Calculated properties

We ran r2SCAN+rVV10 on CaBr2·H2O (Imm2) and found that its pressure coefficient of the mean refractive index is 14.71 10⁻³ per GPa, its stress-optical constant C_max is 23.08 per TPa and its largest longitudinal-mode acousto-optic figure of merit is 11.2 10⁻¹⁵ s³/kg. When Hg2Mo2O7 (#2) is calculated with r2SCAN meta-GGA, the ΔEf is -1.57 eV per atom. When LiLaGe2 (#62) is calculated with r2SCAN meta-GGA, the mass density is 5.58 g cm⁻³, the decomposition energy (negative if stable) is -67 meV/atom, the E_coh is 4.10 eV per atom and the DOS(EF) is 0.25 per eV per atom. We ran r2SCAN+rVV10 on sodium orthotantalate (#13) and found that its volume per atom is 11.9 Å³ per atom. We ran r2SCAN meta-GGA on LaPaN2Se (#38) (temperature: 300) and found that its four-phonon (4ph) share of scattering among the phonons responsible for heat transport at 300 K from the Peierls–Boltzmann equation in r2SCAN is 6 % and its thermal-conductivity-weighted median phonon mean free path at 300 K from r2SCAN BTE calculations is 33.6 nm. When LiRuAs (#129) is calculated with r2SCAN+rVV10, the mass density is 6.25 g cm⁻³, the decomposition energy (negative if stable) is -41 meV/atom, the E_coh is 4.35 eV per atom and the DOS(EF) is 0.31 per eV per atom. We ran DFT (PBE) on CsIn3Te5 (Cm) and found that its total magnetic moment per atom is 0.00 μB/atom. We ran DD-r2SCANH with spin-orbit coupling on tellurium tetrachloride (#33) and found that its bandgap difference (lowest direct − fundamental, DD-r2SCANH) is 0.20 eV. When NaGaTe2 (#140) is calculated with HSE06+D3, the total magnetic moment per atom is 0.00 μB/atom. We ran DFT (PBE) on AcCuTl (P-6m2) and found that its total magnetic moment per atom is 0.00 μB/atom. When CaBiO2I (#63) is calculated with HSE06 hybrid DFT, the volume per atom is 21.8 Å³ per atom. When C3SeCl (#13) is calculated with r2SCAN+D4, the volume per atom is 17.8 Å³ per atom. We ran r2SCAN meta-GGA on Sr2ZnWN4 (#11) and found that its total magnetic moment per atom is 0.00 μB/atom. We ran HSE06 hybrid DFT on Hg2SnSe4 (#82) and found that its calculated Eg^dir is 1.01 eV. When Na2BaOsH6 (#216) is calculated with GW (G₀W₀@r2SCAN), the calculated energy band gap is 3.55 eV. When LiSnSb2 (#123) is calculated with r2SCAN+rVV10, the energy width of the hyperbolic regime is 0.30 eV, the chroma in the L*a*b* color space is 3, the L* is 93, the CIELAB a* is -2, the b* (yellowness/blueness) is -2 and the smallest principal plasma frequency ħω_p is 6.23 eV. When Na6HS2F (#225) is calculated with HSE06 hybrid DFT, the calculated energy band gap is 4.65 eV. We ran r2SCAN meta-GGA on NaPtB (#187) and found that its ΔEf is -0.27 eV per atom. When Ga2AsSeCl (#31) is calculated with r2SCAN, averaged at 300 K, the ⟨mh*⟩ is 0.33 m₀. When Pb6B10O21 (#2) is calculated with r2SCAN meta-GGA, the mass density is 6.09 g cm⁻³, the decomposition energy (negative if stable) is 1 meV/atom and the E_coh is 5.96 eV per atom. When (NH4)3Si4H8Cl3 (#3) is calculated with HSE06 hybrid DFT, the calculated energy band gap is 3.86 eV. When PtAuGa4 (#123) is calculated with r2SCAN meta-GGA, the ΔEf is -0.44 eV per atom. We ran r2SCAN+rVV10 on CuInBr4 (P-42c) and found that its total magnetic moment per atom is 0.00 μB/atom. When TlGeBrCl2 (Cm) is calculated with HSE06 hybrid DFT, the calculated Eg^dir is 1.56 eV and the calculated Eg (with SOC) is 1.53 eV. We ran r2SCAN+rVV10 on Y3GePo2 (#164) and found that its total magnetic moment per atom is 0.00 μB/atom. When FrUTaO6 (#13) (spin polarization neglected) is calculated with r2SCAN meta-GGA, the calculated energy band gap is 2.02 eV. When RbSc5Te8 (#12) is calculated with HSE06 hybrid DFT, the calculated Eg^dir is 1.17 eV and the calculated Eg (with SOC) is 0.71 eV. We ran r2SCAN meta-GGA on MgTi2CN2 (Immm) and found that its volume per atom is 9.9 Å³ per atom. We ran r2SCAN meta-GGA on Pr2MgAu5Hg2 (R-3m) and found that its ΔEf is -0.59 eV per atom. We ran r2SCAN+rVV10 on chalcopyrite copper gallium telluride (#122) and found that its ΔEf is -0.32 eV per atom. Experimentally, it has a formation enthalpy of -168.2 kJ/mol. When CsBi5S8 (#12) is calculated with r2SCAN+rVV10, the volume per atom is 28.6 Å³ per atom. When Cs2GeCl4 (#63) (spin polarization neglected) is calculated with r2SCAN+rVV10, the calculated energy band gap is 2.28 eV.